Q: What does r2SCAN+rVV10 give for Eu5Cd2Sb5F (Cmcm)?
A: The ρλ figure of merit along the worst transport axis is 211 ×10⁻¹⁶ Ω m² and the transport spin polarisation is -21 %.

Task: estimate the r2SCAN+rVV10 result for BaSrRhP (Amm2, orthorhombic).
Answer: ρλ figure of merit along the worst transport axis 272 ×10⁻¹⁶ Ω m²

Task: estimate the DFT-r2SCAN result for Sc2HfCo3 (P-3m1, trigonal).
Answer: ρλ figure of merit along the worst transport axis 16.2 ×10⁻¹⁶ Ω m² and transport spin polarisation 57 %

Q: What does DFT-r2SCAN give for Pt3Al5Si (C2/c)?
A: The ρλ figure of merit along the worst transport axis is 14.0 ×10⁻¹⁶ Ω m².

Task: estimate the r2SCAN+rVV10 result for Ba2In2Bi2As (C2/m, monoclinic).
Answer: ρλ figure of merit along the worst transport axis 349 ×10⁻¹⁶ Ω m²

Task: estimate the DFT-r2SCAN result for VRh6Ir (P4/mmm, tetragonal).
Answer: ρλ figure of merit along the worst transport axis 6.76 ×10⁻¹⁶ Ω m²

Q: What does r2SCAN+rVV10 give for MgGaBi2 (P4/mmm, tetragonal)?
A: The ρλ figure of merit along the worst transport axis is 9.56 ×10⁻¹⁶ Ω m².

Q: What does DFT-r2SCAN give for HfZrSbP (P63mc, hexagonal)?
A: The ρλ figure of merit along the worst transport axis is 47.7 ×10⁻¹⁶ Ω m².

Task: estimate the r2SCAN+rVV10 result for Y4MgS2 (Cmcm, orthorhombic).
Answer: ρλ figure of merit along the worst transport axis 54.9 ×10⁻¹⁶ Ω m² and transport spin polarisation 20 %

Q: What does DFT-r2SCAN give for Nb3CuAl3Si2 (P-62m, hexagonal)?
A: The ρλ figure of merit along the worst transport axis is 20.4 ×10⁻¹⁶ Ω m².

Q: What does DFT-r2SCAN give for CaZrPt2Ga2 (P-3m1, trigonal)?
A: The ρλ figure of merit along the worst transport axis is 15.1 ×10⁻¹⁶ Ω m².

Q: What does r2SCAN+rVV10 give for Ba2C2At (C2/c)?
A: The ρλ figure of merit along the worst transport axis is 83.2 ×10⁻¹⁶ Ω m².